Q: What does r2SCAN+rVV10 give for Ba8PtS3I4 (R-3m, No. 166)?
A: The nearest-neighbour Ba–Pt distance is 3.11 Å, the nearest-neighbour Ba–S distance is 3.15 Å and the nearest-neighbour Ba–I distance is 3.58 Å.

Task: estimate the r2SCAN+rVV10 result for Ba2Ni2Zn (C2/m).
Answer: nearest-neighbour Ni–Zn distance 2.46 Å and nearest-neighbour Ba–Ni distance 2.85 Å

Q: What does r2SCAN+rVV10 give for Ba2AgP3 (Fmmm, No. 69)?
A: The NN P–P separation is 2.12 Å, the nearest-neighbour Ag–P distance is 2.40 Å and the nearest-neighbour Ba–P distance is 3.28 Å.

Q: What does r2SCAN meta-GGA give for Sc3AuCN (P-3m1)?
A: The nearest-neighbour Sc–C distance is 2.19 Å, the nearest-neighbour Sc–N distance is 2.22 Å and the nearest-neighbour Sc–Au distance is 2.86 Å.

Q: What does r2SCAN+rVV10 give for Ba3PdBi (P21/m, No. 11)?
A: The nearest-neighbour Ba–Pd distance is 3.11 Å and the nearest-neighbour Ba–Bi distance is 3.59 Å.

Task: estimate the r2SCAN meta-GGA result for La2CoGa2 (P-1).
Answer: nearest-neighbour Co–Ga distance 2.43 Å and nearest-neighbour La–Co distance 2.87 Å

Q: What does r2SCAN+rVV10 give for Rb2MgPaS4 (P2/m, No. 10)?
A: The nearest-neighbour Mg–S distance is 2.70 Å, the nearest-neighbour Pa–S distance is 2.71 Å and the nearest-neighbour Rb–S distance is 3.27 Å.

Task: estimate the r2SCAN+rVV10 result for CsHgN (C2/m, No. 12).
Answer: NN N–N separation 1.16 Å, NN Hg–Hg separation 2.92 Å and nearest-neighbour Cs–N distance 3.15 Å

Q: What does r2SCAN+U give for Co3Cr3Te2O16 (Cm, No. 8)?
A: The nearest-neighbour Cr–O distance is 1.81 Å, the nearest-neighbour Co–O distance is 1.87 Å and the nearest-neighbour Te–O distance is 1.89 Å.

Task: estimate the r2SCAN+rVV10 result for Ca5Bi2As (Pnma, No. 62).
Answer: nearest-neighbour Ca–As distance 2.93 Å and nearest-neighbour Ca–Bi distance 3.24 Å

Q: What does r2SCAN+rVV10 give for Ba10Bi3Sb3 (P-62m, No. 189)?
A: The nearest-neighbour Ba–Bi distance is 3.48 Å and the nearest-neighbour Ba–Sb distance is 3.48 Å.

Task: estimate the r2SCAN+rVV10 result for Ba6SeS4 (Cmcm).
Answer: nearest-neighbour Ba–S distance 3.09 Å and nearest-neighbour Ba–Se distance 3.33 Å

Task: estimate the r2SCAN meta-GGA result for Li2AgNpSe4 (P2/m, No. 10).
Answer: nearest-neighbour Ag–Se distance 2.71 Å, nearest-neighbour Li–Se distance 2.71 Å and nearest-neighbour Np–Se distance 2.75 Å

Q: What does r2SCAN+rVV10 give for Cs2NaPuCl6 (Fm-3m)?
A: The nearest-neighbour Na–Cl distance is 2.69 Å, the nearest-neighbour Pu–Cl distance is 2.69 Å and the nearest-neighbour Cs–Cl distance is 3.81 Å.

Q: What does r2SCAN meta-GGA give for SrZn (Cmcm, No. 63)?
A: The NN Zn–Zn separation is 2.55 Å and the nearest-neighbour Sr–Zn distance is 3.30 Å.

Task: estimate the r2SCAN meta-GGA result for CeAlH6 (R-3, No. 148).
Answer: nearest-neighbour Al–H distance 1.72 Å and nearest-neighbour Ce–H distance 2.40 Å

Task: estimate the r2SCAN meta-GGA result for Y2NiP (P21/m).
Answer: nearest-neighbour Ni–P distance 2.40 Å and nearest-neighbour Y–Ni distance 2.83 Å

Q: What does r2SCAN+rVV10 give for CaBiF6 (C2/m)?
A: The nearest-neighbour Bi–F distance is 2.12 Å and the nearest-neighbour Ca–F distance is 2.20 Å.

Q: What does r2SCAN+rVV10 give for LiTl3Np2Se6 (C2/m, No. 12)?
A: The nearest-neighbour Np–Se distance is 2.82 Å, the nearest-neighbour Li–Se distance is 2.87 Å and the nearest-neighbour Tl–Se distance is 3.25 Å.